Calculated properties

Crystal  Space group  System  Functional  Remark  Result
Ni4TiGeO8  F-43m  N substituting for O (next to 1 Ge), 12.5% N  r²SCAN+rVV10  not the ground state  cell spin magnetic moment 7 Bohr magnetons; largest on-site spin moment 1.605 Bohr magnetons
hexagonal perovskite rubidium nickel chloride  -  neutral missing Cl atom, 30-atom host supercell  rev-vdW-DF2+U  -  cell spin magnetic moment 11 Bohr magnetons; largest on-site spin moment 1.706 Bohr magnetons
pyrargyrite (silver thioantimonite)  -  Sn dopant on a Sb site, site fraction 1/6  LDA  doubtful  cell spin magnetic moment 0.386 Bohr magnetons; largest on-site spin moment 0.107 Bohr magnetons
ordered In0.5Ga0.5P  P3m1  neutral missing P atom (site 1 of 6), 36-atom host supercell  HSE06  -  cell spin magnetic moment 0.997 Bohr magnetons; largest on-site spin moment 0.099 Bohr magnetons
zinc germanium nitride (ZnGeN2)  R-3m  neutral missing Ge atom, 28-atom host supercell  PBEsol+D3  doubtful: the moment doesn't fit the electron count, so bands are partly filled on this k-mesh  cell spin magnetic moment 1.275 Bohr magnetons; largest on-site spin moment 0.045 Bohr magnetons
LuAP (LuAlO3)  R3c  Cd dopant on an Al site, dopant: Cd, 25%  r2SCAN  -  cell spin magnetic moment 0.999 Bohr magnetons; largest on-site spin moment 0.110 Bohr magnetons
alpha-silicon nitride  -  C dopant on a N site (site 4 of 4), site fraction 1/16  r2SCAN  -  cell spin magnetic moment 1 Bohr magnetons; largest on-site spin moment 0.389 Bohr magnetons
In2N7Sc5  R-3m  Ti dopant on a Sc site (site 1 of 3), dopant: Ti, 20%  PBEsol  doubtful  cell spin magnetic moment 0.110 Bohr magnetons; largest on-site spin moment 0.070 Bohr magnetons
C2SiZr  P3m1  As dopant on a C site (site 6 of 6), site fraction 1/18  PBE  doubtful: the moment doesn't fit the electron count, so bands are partly filled on this k-mesh  cell spin magnetic moment 0.620 Bohr magnetons; largest on-site spin moment 0.111 Bohr magnetons
ordered HgS0.8Te0.2  I-4m2  P dopant on a Te site, site fraction 1/5  HSE03  doubtful  cell spin magnetic moment 2.998 Bohr magnetons
cubic strontium titanate  -  neutral Ti on the Sr site, 40-atom host supercell  r2SCAN  -  cell spin magnetic moment 1.997 Bohr magnetons; largest on-site spin moment 1.671 Bohr magnetons
orthorhombic lanthanum tantalate  -  Mo dopant on a Ta site, site fraction 1/4  PBEsol  -  cell spin magnetic moment 1 Bohr magnetons; largest on-site spin moment 0.681 Bohr magnetons
SrTaNO2  C2/m  neutral O vacancy (site 4 of 4), 40-atom cell  r2SCAN  doubtful: the moment doesn't fit the electron count, so bands are partly filled on this k-mesh  cell spin magnetic moment 0.815 Bohr magnetons; largest on-site spin moment 0.050 Bohr magnetons
Co2Pd  P-3m1  Ga substituting for Co, under -1% of biaxial strain in the (0001) plane ({111} on the underlying cubic axes), 5.56% Ga  PBEsol  -  cell spin magnetic moment 30.28 Bohr magnetons; largest on-site spin moment 1.722 Bohr magnetons
Ag4ClI3  P3m1  neutral Ag vacancy (site 1 of 4), 32-atom cell  LDA  doubtful  cell spin magnetic moment 0.357 Bohr magnetons; largest on-site spin moment 0.047 Bohr magnetons
Al2BrClSe2  Pmm2  Te dopant on a Br site, at a (001) biaxial strain of -1.2% (ordered structure's axes), site fraction 1/4  r²SCAN+D3(BJ)  doubtful: the moment doesn't fit the electron count, so bands are partly filled on this k-mesh  cell spin magnetic moment 0.778 Bohr magnetons; largest on-site spin moment 0.278 Bohr magnetons
C2SiTi  P3m1  neutral missing Ti atom (site 1 of 3), 36-atom host supercell  PBE  doubtful: the moment doesn't fit the electron count, so bands are partly filled on this k-mesh  cell spin magnetic moment 0.556 Bohr magnetons; largest on-site spin moment 0.168 Bohr magnetons
zirconia (ZrO2)  Ccce  F dopant on an O site, +1.5% equibiaxial strain parallel to (110), F doping level 25%  r2SCAN  doubtful: the moment doesn't fit the electron count, so bands are partly filled on this k-mesh  cell spin magnetic moment 0.867 Bohr magnetons; largest on-site spin moment 0.432 Bohr magnetons
cadmium iodide (CdI2)  -  Al dopant on a Cd site in a sheet, +2.25% in-plane biaxial strain, 14.3% Al doping  HSE06@PBE  doubtful  cell spin magnetic moment 1 Bohr magnetons
HfGe2TiO8  Cmmm  Ta substituting for Ge, 1 in 4  RPBE  doubtful  cell spin magnetic moment 0.333 Bohr magnetons; largest on-site spin moment 0.117 Bohr magnetons
AlGaN6Sr6  P-6  neutral missing N atom (next to 1 Ga), 28-atom host supercell  PBE0  doubtful  cell spin magnetic moment 0.000 Bohr magnetons; largest on-site spin moment 0.000 Bohr magnetons
CdN2Si  R3m  Cu dopant on a Cd site, site fraction 1/7  PW91  -  cell spin magnetic moment 1.074 Bohr magnetons; largest on-site spin moment 0.329 Bohr magnetons
HfSe6Zr2  P-3m1  Nb dopant on a Zr site, dopant: Nb, 25%  PBE+D3(BJ)  doubtful  cell spin magnetic moment 0.491 Bohr magnetons; largest on-site spin moment 0.362 Bohr magnetons
BrPV  P63mc  Cl dopant on a Br site, site fraction 1/8  r²SCAN+rVV10  -  cell spin magnetic moment 5.444 Bohr magnetons; largest on-site spin moment 0.605 Bohr magnetons